Computed values

* rocksalt SnTe: revPBE calculated band gap E_g 0.14 eV [observed: band gap = 0.3 eV (NaCl type)]